Relaxed structures from a DFT study of Al(CH3) adsorbed on Al-terminated Al3Ti(110) precovered with 5.7 Al(CH3) per nm²

They can include metastable forms and reference structures, such as a clean host or a free molecule. Learned potentials proposed many of the starting structures, and made any amorphous part.

A slab (Al75C9H27Ti18), relaxed in rev-vdW-DF2 with the first 48 atoms held:
129
Lattice="10.842 0 0 -2.7105 12.9145 0 0 0 25" pbc="T T F"
Al 1.355 2.152 6
Al 4.066 2.152 6
Al 6.776 2.152 6
Al 9.487 2.152 6
Al -1.355 6.457 6
Al 1.355 6.457 6
Al 4.066 6.457 6
Al 6.776 6.457 6
Al -1.355 10.762 6
Al 1.355 10.762 6
Al 4.066 10.762 6
Al 6.776 10.762 6
Al 0 0 7.355
Ti 2.711 0 7.355
Al 5.421 0 7.355
Ti 8.132 0 7.355
Ti 0 4.305 7.355
Al 2.71 4.305 7.355
Ti 5.421 4.305 7.355
Al 8.132 4.305 7.355
Al 0 8.61 7.355
Ti 2.711 8.61 7.355
Al 5.421 8.61 7.355
Ti 8.131 8.61 7.355
Al 1.355 2.152 8.71
Al 4.066 2.152 8.71
Al 6.776 2.152 8.71
Al 9.487 2.152 8.71
Al -1.355 6.457 8.71
Al 1.355 6.457 8.71
Al 4.066 6.457 8.71
Al 6.776 6.457 8.71
Al -1.355 10.762 8.71
Al 1.355 10.762 8.71
Al 4.066 10.762 8.71
Al 6.776 10.762 8.71
Ti 0 0 10.066
Al 2.711 0 10.066
Ti 5.421 0 10.066
Al 8.132 0 10.066
Al 0 4.305 10.066
Ti 2.71 4.305 10.066
Al 5.421 4.305 10.066
Ti 8.132 4.305 10.066
Ti 0 8.61 10.066
Al 2.711 8.61 10.066
Ti 5.421 8.61 10.066
Al 8.131 8.61 10.066
Al 1.35 2.155 11.388
Al 4.055 2.156 11.377
Al 6.769 2.165 11.45
Al 9.481 2.16 11.412
Al 4.056 6.445 11.373
Al -1.35 6.474 11.434
Al 1.35 6.472 11.435
Al 6.763 6.452 11.415
Al -1.352 10.752 11.449
Al 4.073 10.756 11.367
Al 6.776 10.75 11.378
Al 1.353 10.757 11.453
Ti 5.351 4.302 12.675
Ti 2.739 8.604 12.72
Ti 2.707 0.019 12.789
Al 5.398 -0.001 12.81
Ti -0.01 4.316 12.781
Al 8.079 4.393 12.756
Ti 8.127 8.575 12.76
Al -2.687 12.883 12.807
Al 5.432 8.483 12.888
Al 0.018 8.641 12.865
Al 2.675 4.337 12.953
Ti 5.425 12.906 12.968
Al 1.333 2.187 14.024
Al 4.066 2.193 13.985
Al 9.498 2.307 14.042
Al 4.07 6.447 14.002
Al 6.778 10.543 13.976
Al 4.08 10.572 13.959
Al 6.798 6.41 14.145
Al 1.381 6.456 14.143
Al 6.793 2.427 14.16
Al 9.48 6.469 14.175
Al -1.381 10.717 14.209
Al 1.393 10.759 14.211
Al 6.631 0.023 15.281
Al 6.883 12.87 15.287
Al -0.055 12.797 15.43
Al 5.501 4.394 15.472
Al 2.303 8.572 15.531
Al 8.57 8.553 15.6
Al 8.25 4.354 15.673
Al 0.045 7.194 16.366
Al 0.021 9.935 16.431
H 4.521 8.991 16.855
H 3.424 4.347 17.032
C 3.519 8.615 17.112
C 2.612 0.755 17.21
C 4.514 4.389 17.194
H 6.635 7.833 17.2
C 7.405 8.621 17.219
C 3.508 12.688 17.202
C 7.318 12.721 17.213
H 1.728 1.413 17.252
H 3.5 1.4 17.309
H -0.624 3.689 17.284
H 6.889 9.592 17.295
C 9.131 3.831 17.376
H 8.24 12.146 17.383
H 2.429 12.63 17.401
H 3.637 7.6 17.526
H 3.967 11.753 17.559
H 10.137 0.794 17.685
H 8.68 2.873 17.688
H 6.492 12.19 17.713
H 6.632 0.612 17.786
H 4.804 3.527 17.816
H 4.739 5.303 17.767
H 3.106 9.252 17.91
H 2.575 0.078 18.073
H 0.723 5.415 18.145
H 8.003 8.49 18.134
H 8.943 4.568 18.172
C 0.353 6.45 18.178
C 0.042 10.331 18.387
H 1.121 7.065 18.674
H -0.877 10.843 18.712
H 0.904 10.951 18.675
H -0.553 6.469 18.803
H 0.11 9.384 18.945

A slab (Al75C9H27Ti18), relaxed in rev-vdW-DF2 with the first 48 atoms held:
129
Lattice="10.842 0 0 -2.7105 12.9145 0 0 0 25" pbc="T T F"
Al 1.355 2.152 6
Al 4.066 2.152 6
Al 6.776 2.152 6
Al 9.487 2.152 6
Al -1.355 6.457 6
Al 1.355 6.457 6
Al 4.066 6.457 6
Al 6.776 6.457 6
Al -1.355 10.762 6
Al 1.355 10.762 6
Al 4.066 10.762 6
Al 6.776 10.762 6
Al 0 0 7.355
Ti 2.711 0 7.355
Al 5.421 0 7.355
Ti 8.132 0 7.355
Ti 0 4.305 7.355
Al 2.71 4.305 7.355
Ti 5.421 4.305 7.355
Al 8.132 4.305 7.355
Al 0 8.61 7.355
Ti 2.711 8.61 7.355
Al 5.421 8.61 7.355
Ti 8.131 8.61 7.355
Al 1.355 2.152 8.71
Al 4.066 2.152 8.71
Al 6.776 2.152 8.71
Al 9.487 2.152 8.71
Al -1.355 6.457 8.71
Al 1.355 6.457 8.71
Al 4.066 6.457 8.71
Al 6.776 6.457 8.71
Al -1.355 10.762 8.71
Al 1.355 10.762 8.71
Al 4.066 10.762 8.71
Al 6.776 10.762 8.71
Ti 0 0 10.066
Al 2.711 0 10.066
Ti 5.421 0 10.066
Al 8.132 0 10.066
Al 0 4.305 10.066
Ti 2.71 4.305 10.066
Al 5.421 4.305 10.066
Ti 8.132 4.305 10.066
Ti 0 8.61 10.066
Al 2.711 8.61 10.066
Ti 5.421 8.61 10.066
Al 8.131 8.61 10.066
Al 1.351 2.157 11.389
Al 4.056 2.155 11.376
Al 9.482 2.161 11.41
Al 4.056 6.445 11.374
Al -1.351 6.474 11.433
Al 1.349 6.472 11.436
Al 6.762 6.452 11.414
Al 6.777 10.75 11.379
Al 4.073 10.756 11.368
Al 6.769 2.164 11.45
Al -1.351 10.751 11.45
Al 1.353 10.758 11.452
Ti 5.349 4.303 12.675
Ti 2.738 8.606 12.721
Ti 2.71 0.02 12.789
Al 5.401 0.001 12.821
Ti -0.011 4.317 12.782
Al 8.078 4.394 12.756
Ti 8.125 8.575 12.758
Al -2.683 12.884 12.796
Al 5.43 8.484 12.889
Al 0.016 8.642 12.866
Al 2.673 4.338 12.954
Ti 5.43 12.906 12.969
Al 1.33 2.184 14.026
Al 4.062 2.196 13.983
Al 9.493 2.307 14.039
Al 4.069 6.449 14.002
Al 6.776 10.542 13.978
Al 4.079 10.574 13.96
Al 6.797 6.411 14.144
Al 1.381 6.458 14.144
Al 6.788 2.429 14.162
Al 9.479 6.471 14.174
Al -1.384 10.725 14.211
Al 1.389 10.754 14.207
Al 6.677 0.027 15.29
Al 6.931 12.871 15.278
Al -0.029 12.8 15.429
Al 5.499 4.398 15.473
Al 2.297 8.575 15.535
Al 8.565 8.555 15.595
Al 8.248 4.355 15.671
Al 0.041 7.196 16.366
Al 0.011 9.936 16.431
H 4.499 9.035 16.872
H 3.419 4.35 17.029
H 6.548 7.919 17.132
C 3.505 8.632 17.121
C 2.691 0.76 17.208
C 4.508 4.405 17.194
C 7.394 8.619 17.21
C 3.536 12.68 17.205
C 7.376 12.752 17.206
H 1.821 1.436 17.268
H 3.594 1.387 17.284
H -0.622 3.703 17.284
C 9.131 3.83 17.373
H 6.98 9.63 17.355
H 8.287 12.162 17.384
H 2.465 12.502 17.372
H 3.646 7.618 17.529
H 4.086 11.805 17.585
H 10.216 0.834 17.654
H 8.691 2.865 17.678
H 6.543 12.249 17.723
H 6.546 0.649 17.791
H 4.804 3.556 17.829
H 4.721 5.33 17.752
H 3.073 9.254 17.921
H 2.662 0.087 18.074
H 0.737 5.427 18.148
H 7.965 8.361 18.116
H 8.931 4.56 18.173
C 0.346 6.454 18.18
C 0.003 10.331 18.387
H 1.098 7.083 18.683
H -0.886 10.907 18.685
H 0.898 10.889 18.703
H -0.565 6.454 18.797
H -0.013 9.382 18.946

A slab (Al75C9H27Ti18), relaxed in rev-vdW-DF2 with the first 48 atoms held:
129
Lattice="10.842 0 0 -2.7105 12.9145 0 0 0 25" pbc="T T F"
Al 1.355 2.152 6
Al 4.066 2.152 6
Al 6.776 2.152 6
Al 9.487 2.152 6
Al -1.355 6.457 6
Al 1.355 6.457 6
Al 4.066 6.457 6
Al 6.776 6.457 6
Al -1.355 10.762 6
Al 1.355 10.762 6
Al 4.066 10.762 6
Al 6.776 10.762 6
Al 0 0 7.355
Ti 2.711 0 7.355
Al 5.421 0 7.355
Ti 8.132 0 7.355
Ti 0 4.305 7.355
Al 2.71 4.305 7.355
Ti 5.421 4.305 7.355
Al 8.132 4.305 7.355
Al 0 8.61 7.355
Ti 2.711 8.61 7.355
Al 5.421 8.61 7.355
Ti 8.131 8.61 7.355
Al 1.355 2.152 8.71
Al 4.066 2.152 8.71
Al 6.776 2.152 8.71
Al 9.487 2.152 8.71
Al -1.355 6.457 8.71
Al 1.355 6.457 8.71
Al 4.066 6.457 8.71
Al 6.776 6.457 8.71
Al -1.355 10.762 8.71
Al 1.355 10.762 8.71
Al 4.066 10.762 8.71
Al 6.776 10.762 8.71
Ti 0 0 10.066
Al 2.711 0 10.066
Ti 5.421 0 10.066
Al 8.132 0 10.066
Al 0 4.305 10.066
Ti 2.71 4.305 10.066
Al 5.421 4.305 10.066
Ti 8.132 4.305 10.066
Ti 0 8.61 10.066
Al 2.711 8.61 10.066
Ti 5.421 8.61 10.066
Al 8.131 8.61 10.066
Al 6.778 2.143 11.388
Al 9.486 2.149 11.391
Al 1.367 2.18 11.428
Al 4.062 2.172 11.429
Al 6.776 6.442 11.376
Al 1.354 6.453 11.44
Al 9.484 6.457 11.375
Al -1.356 10.762 11.435
Al 1.351 10.762 11.399
Al 4.059 10.764 11.417
Al 6.773 10.763 11.404
Al 4.054 6.436 11.453
Al 5.406 0.024 12.68
Al 0.004 0.066 12.681
Ti -0.012 4.297 12.741
Ti 5.438 4.283 12.731
Al 5.393 8.55 12.715
Ti 2.716 0.007 12.83
Al 8.135 4.265 12.827
Ti 2.697 8.617 12.798
Ti 8.121 0.008 12.905
Al 2.72 4.354 12.869
Al 0.007 8.564 12.874
Ti 8.113 8.603 12.948
Al 6.792 2.238 14.032
Al 9.48 2.233 14.034
Al 6.774 6.258 13.983
Al 9.486 6.269 13.982
Al 1.381 10.799 14.046
Al 6.788 10.844 14.029
Al 1.334 2.172 14.141
Al 4.102 2.159 14.139
Al 4.098 10.69 14.064
Al -1.321 10.913 14.094
Al 1.322 6.386 14.208
Al 4.11 6.457 14.252
Al 5.747 0.007 15.233
Al 6.249 8.528 15.234
Al 10.662 0.078 15.281
Al 2.542 8.463 15.437
Al -1.534 8.574 15.351
Al 0.413 4.231 15.576
Al 4.996 4.257 15.552
Al 2.718 2.847 16.34
Al 2.701 5.591 16.447
H 7.061 4.997 16.978
H 9.202 3.558 17.055
C 6.206 4.319 17.141
C 5.777 0.028 17.214
C -0.783 4.24 17.175
C 6.007 8.543 17.205
C 2.321 9.26 17.241
H 1.399 9.865 17.241
C -1.141 8.373 17.279
C 7.798 12.852 17.254
H 6.621 3.322 17.365
H 9.655 5.25 17.355
H -0.179 7.869 17.447
H 3.158 9.948 17.439
H 4.956 8.659 17.501
H 6.909 12.251 17.504
H 5.769 1.062 17.589
H 6.372 7.589 17.616
H 2.203 12.41 17.635
H 3.988 12.448 17.561
H 10.402 0.934 17.706
H 8.91 7.758 17.737
H 6.587 9.366 17.653
H -2.157 12.363 17.682
H -1.121 9.345 17.795
H 2.726 0.801 17.934
H 5.664 4.664 18.036
C 2.709 1.892 18.078
H -0.231 3.938 18.079
H 2.258 8.539 18.065
C 2.739 5.94 18.411
H 1.809 2.143 18.66
H 3.59 2.166 18.679
H 3.541 6.639 18.693
H 1.782 6.347 18.772
H 2.918 4.993 18.945

A slab (Al75C9H27Ti18), relaxed in rev-vdW-DF2 with the first 48 atoms held:
129
Lattice="10.842 0 0 -2.7105 12.9145 0 0 0 25" pbc="T T F"
Al 1.355 2.152 6
Al 4.066 2.152 6
Al 6.776 2.152 6
Al 9.487 2.152 6
Al -1.355 6.457 6
Al 1.355 6.457 6
Al 4.066 6.457 6
Al 6.776 6.457 6
Al -1.355 10.762 6
Al 1.355 10.762 6
Al 4.066 10.762 6
Al 6.776 10.762 6
Al 0 0 7.355
Ti 2.711 0 7.355
Al 5.421 0 7.355
Ti 8.132 0 7.355
Ti 0 4.305 7.355
Al 2.71 4.305 7.355
Ti 5.421 4.305 7.355
Al 8.132 4.305 7.355
Al 0 8.61 7.355
Ti 2.711 8.61 7.355
Al 5.421 8.61 7.355
Ti 8.131 8.61 7.355
Al 1.355 2.152 8.71
Al 4.066 2.152 8.71
Al 6.776 2.152 8.71
Al 9.487 2.152 8.71
Al -1.355 6.457 8.71
Al 1.355 6.457 8.71
Al 4.066 6.457 8.71
Al 6.776 6.457 8.71
Al -1.355 10.762 8.71
Al 1.355 10.762 8.71
Al 4.066 10.762 8.71
Al 6.776 10.762 8.71
Ti 0 0 10.066
Al 2.711 0 10.066
Ti 5.421 0 10.066
Al 8.132 0 10.066
Al 0 4.305 10.066
Ti 2.71 4.305 10.066
Al 5.421 4.305 10.066
Ti 8.132 4.305 10.066
Ti 0 8.61 10.066
Al 2.711 8.61 10.066
Ti 5.421 8.61 10.066
Al 8.131 8.61 10.066
Al 6.778 2.143 11.388
Al 9.486 2.149 11.389
Al 1.367 2.18 11.428
Al 4.062 2.172 11.429
Al 6.776 6.443 11.376
Al 1.355 6.453 11.44
Al 9.484 6.457 11.374
Al -1.356 10.763 11.436
Al 1.351 10.763 11.399
Al 4.059 10.764 11.416
Al 6.774 10.763 11.404
Al 4.055 6.437 11.452
Al 5.408 0.022 12.678
Al 0.004 0.067 12.68
Ti -0.012 4.296 12.74
Ti 5.438 4.283 12.731
Al 5.394 8.548 12.725
Ti 2.717 0.008 12.831
Al 8.135 4.264 12.825
Ti 2.699 8.617 12.799
Ti 8.121 0.008 12.904
Al 2.72 4.356 12.868
Al 0.009 8.564 12.869
Ti 8.115 8.603 12.951
Al 6.791 2.237 14.032
Al 9.479 2.234 14.033
Al 6.775 6.251 13.983
Al 9.486 6.266 13.981
Al 1.379 10.798 14.046
Al 6.787 10.847 14.027
Al 1.333 2.172 14.14
Al 4.102 2.158 14.138
Al 4.096 10.691 14.062
Al -1.323 10.918 14.096
Al 1.322 6.388 14.207
Al 4.111 6.456 14.25
Al 5.734 0.007 15.231
Al 6.301 8.526 15.237
Al 10.658 0.08 15.28
Al -1.494 8.572 15.343
Al 2.549 8.465 15.436
Al 0.412 4.234 15.574
Al 4.996 4.255 15.551
Al 2.715 2.848 16.337
Al 2.703 5.592 16.445
H 9.199 3.56 17.049
H 7.066 4.989 16.971
C 6.207 4.32 17.14
C 5.79 0.031 17.212
C -0.783 4.238 17.172
C 6.03 8.533 17.203
C 2.348 9.261 17.242
C -1.097 8.369 17.27
H 1.431 9.873 17.251
C 7.778 12.871 17.252
H 6.612 3.321 17.372
H 9.659 5.249 17.358
H -0.138 7.857 17.435
H 3.192 9.942 17.433
H 4.972 8.614 17.485
H 6.91 12.238 17.497
H 4.022 12.478 17.541
H 5.759 1.064 17.587
H 6.419 7.59 17.619
H 2.241 12.387 17.649
H 10.336 0.954 17.691
H 8.951 7.76 17.731
H 6.578 9.373 17.66
H -2.164 12.423 17.698
H -1.068 9.341 17.787
H 2.759 0.8 17.928
H 5.666 4.677 18.031
C 2.709 1.89 18.074
H -0.232 3.928 18.074
H 2.286 8.541 18.067
C 2.737 5.94 18.409
H 1.794 2.113 18.644
H 3.574 2.187 18.686
H 3.542 6.635 18.694
H 1.78 6.352 18.766
H 2.909 4.992 18.943

A slab (Al75C9H27Ti18), relaxed in rev-vdW-DF2 with the first 48 atoms held:
129
Lattice="10.842 0 0 -2.7105 12.9145 0 0 0 25" pbc="T T F"
Al 1.355 2.152 6
Al 4.066 2.152 6
Al 6.776 2.152 6
Al 9.487 2.152 6
Al -1.355 6.457 6
Al 1.355 6.457 6
Al 4.066 6.457 6
Al 6.776 6.457 6
Al -1.355 10.762 6
Al 1.355 10.762 6
Al 4.066 10.762 6
Al 6.776 10.762 6
Al 0 0 7.355
Ti 2.711 0 7.355
Al 5.421 0 7.355
Ti 8.132 0 7.355
Ti 0 4.305 7.355
Al 2.71 4.305 7.355
Ti 5.421 4.305 7.355
Al 8.132 4.305 7.355
Al 0 8.61 7.355
Ti 2.711 8.61 7.355
Al 5.421 8.61 7.355
Ti 8.131 8.61 7.355
Al 1.355 2.152 8.71
Al 4.066 2.152 8.71
Al 6.776 2.152 8.71
Al 9.487 2.152 8.71
Al -1.355 6.457 8.71
Al 1.355 6.457 8.71
Al 4.066 6.457 8.71
Al 6.776 6.457 8.71
Al -1.355 10.762 8.71
Al 1.355 10.762 8.71
Al 4.066 10.762 8.71
Al 6.776 10.762 8.71
Ti 0 0 10.066
Al 2.711 0 10.066
Ti 5.421 0 10.066
Al 8.132 0 10.066
Al 0 4.305 10.066
Ti 2.71 4.305 10.066
Al 5.421 4.305 10.066
Ti 8.132 4.305 10.066
Ti 0 8.61 10.066
Al 2.711 8.61 10.066
Ti 5.421 8.61 10.066
Al 8.131 8.61 10.066
Al 1.353 2.154 11.405
Al 4.06 2.152 11.411
Al 6.774 2.152 11.401
Al 9.487 2.155 11.432
Al 4.065 6.449 11.385
Al -1.344 6.484 11.425
Al 1.35 6.478 11.43
Al 6.774 6.454 11.393
Al 1.346 10.744 11.448
Al 4.068 10.749 11.383
Al -1.353 10.756 11.443
Al 6.775 10.76 11.369
Al 2.698 4.325 12.678
Al 8.135 4.375 12.679
Ti 2.726 8.588 12.733
Ti 8.119 8.599 12.736
Ti 2.704 0.006 12.799
Ti 0.007 4.315 12.831
Al 5.423 8.566 12.824
Al 2.687 12.849 12.75
Al -2.695 12.871 12.844
Ti 5.409 4.311 12.902
Al 0.006 8.665 12.869
Ti 5.412 12.91 12.958
Al 6.784 2.242 14.02
Al 4.077 6.537 14.026
Al 6.764 6.542 14.042
Al 4.068 10.545 13.998
Al 6.777 10.568 13.969
Al 4.09 2.09 14.052
Al 1.375 2.182 14.058
Al 9.517 2.31 14.087
Al 1.386 6.463 14.139
Al 9.459 6.48 14.135
Al -1.388 10.71 14.214
Al 1.401 10.747 14.242
Al 3.003 4.31 15.232
Al 7.947 4.392 15.278
Al 3.708 12.829 15.256
Al 6.75 12.877 15.32
Al -0.092 12.77 15.44
Al 2.279 8.551 15.559
Al 8.539 8.55 15.564
Al -0.012 7.151 16.335
Al -0.006 9.896 16.444
H 6.436 9.195 16.977
H 4.339 7.923 17.053
C 7.798 4.202 17.247
C 3.095 4.374 17.21
C 3.468 8.587 17.164
C 7.333 8.58 17.154
C 7.157 12.639 17.242
C 3.347 12.888 17.207
C 2.523 0.654 17.253
H 1.648 1.323 17.298
H 3.849 9.608 17.339
H 3.418 1.277 17.409
H 6.989 7.563 17.406
H 8.21 12.378 17.41
H 6.827 3.736 17.481
H 3.994 3.832 17.542
H 2.436 12.333 17.474
H 5.964 1.006 17.575
H 8.598 3.561 17.644
H 3.164 5.416 17.554
H 6.542 11.813 17.635
H 2.215 3.906 17.674
H 7.851 5.181 17.743
H 4.195 12.415 17.728
H 9.636 0.636 17.815
H -0.065 5.102 17.926
H 7.855 8.984 18.036
C -0.015 6.192 18.071
H 2.918 8.281 18.068
H -0.257 12.852 18.081
C 0.005 10.227 18.412
H 0.896 6.414 18.648
H -0.884 6.492 18.678
H 0.86 10.845 18.726
H -0.92 10.72 18.751
H 0.081 9.263 18.941

A slab (Al74C8H24Ti18), relaxed in rev-vdW-DF2 with the first 48 atoms held:
124
Lattice="10.842 0 0 -2.7105 12.9145 0 0 0 25" pbc="T T F"
Al 1.355 2.152 6
Al 4.066 2.152 6
Al 6.776 2.152 6
Al 9.487 2.152 6
Al -1.355 6.457 6
Al 1.355 6.457 6
Al 4.066 6.457 6
Al 6.776 6.457 6
Al -1.355 10.762 6
Al 1.355 10.762 6
Al 4.066 10.762 6
Al 6.776 10.762 6
Al 0 0 7.355
Ti 2.711 0 7.355
Al 5.421 0 7.355
Ti 8.132 0 7.355
Ti 0 4.305 7.355
Al 2.71 4.305 7.355
Ti 5.421 4.305 7.355
Al 8.132 4.305 7.355
Al 0 8.61 7.355
Ti 2.711 8.61 7.355
Al 5.421 8.61 7.355
Ti 8.131 8.61 7.355
Al 1.355 2.152 8.71
Al 4.066 2.152 8.71
Al 6.776 2.152 8.71
Al 9.487 2.152 8.71
Al -1.355 6.457 8.71
Al 1.355 6.457 8.71
Al 4.066 6.457 8.71
Al 6.776 6.457 8.71
Al -1.355 10.762 8.71
Al 1.355 10.762 8.71
Al 4.066 10.762 8.71
Al 6.776 10.762 8.71
Ti 0 0 10.066
Al 2.711 0 10.066
Ti 5.421 0 10.066
Al 8.132 0 10.066
Al 0 4.305 10.066
Ti 2.71 4.305 10.066
Al 5.421 4.305 10.066
Ti 8.132 4.305 10.066
Ti 0 8.61 10.066
Al 2.711 8.61 10.066
Ti 5.421 8.61 10.066
Al 8.131 8.61 10.066
Al 6.775 2.149 11.408
Al 1.362 2.164 11.388
Al 4.057 2.16 11.389
Al 9.493 2.155 11.426
Al 4.055 6.438 11.378
Al -1.341 6.488 11.42
Al 1.357 6.464 11.433
Al 6.771 6.457 11.394
Al -1.354 10.756 11.45
Al 4.071 10.755 11.374
Al 6.776 10.755 11.365
Al 1.352 10.751 11.453
Al 8.138 4.381 12.68
Ti 2.725 8.591 12.723
Ti 8.116 8.601 12.726
Ti 2.713 0.019 12.79
Ti 0.005 4.318 12.798
Ti 5.427 4.312 12.834
Al 5.412 8.533 12.832
Al -2.682 12.9 12.788
Al 2.687 12.89 12.804
Al 0.006 8.64 12.865
Al 2.712 4.338 13.012
Ti 5.424 12.905 12.965
Al 1.333 2.174 14.025
Al 4.066 2.165 14.016
Al 6.751 2.263 14.033
Al 4.069 6.486 14.025
Al 6.747 6.527 14.049
Al 4.061 10.545 13.973
Al 6.775 10.56 13.958
Al 9.495 2.328 14.08
Al 1.368 6.46 14.129
Al 9.449 6.486 14.126
Al -1.388 10.736 14.218
Al 1.394 10.727 14.223
Al 7.949 4.394 15.281
Al 3.955 12.839 15.292
Al 6.958 12.882 15.271
Al 0.012 12.785 15.432
Al 2.272 8.538 15.56
Al 8.532 8.561 15.556
Al -0.018 7.151 16.33
Al -0.015 9.896 16.436
H 6.379 9.156 16.921
H 4.255 7.841 17.115
C 7.314 8.617 17.137
C 2.763 0.724 17.222
C 3.461 8.604 17.161
H 3.95 9.588 17.25
C 7.325 12.698 17.209
C 3.543 12.774 17.228
H 3.671 1.347 17.287
H 1.897 1.403 17.309
C 7.84 4.219 17.253
H 2.583 12.28 17.429
H -2.446 12.604 17.431
H 6.886 3.734 17.512
H 7.039 7.598 17.457
H 8.665 3.604 17.64
H 6.824 11.79 17.582
H 6.233 0.866 17.673
H 7.88 5.205 17.737
H 4.333 12.194 17.73
H 9.64 0.652 17.759
H 0.097 5.071 17.864
C 0.065 6.157 18.043
H 7.807 9.112 17.99
H 2.755 0.04 18.08
H 2.884 8.436 18.084
C -0.011 10.271 18.396
H 0.974 6.432 18.601
H -0.805 6.37 18.683
H 0.898 10.806 18.712
H -0.886 10.864 18.704
H -0.043 9.318 18.946
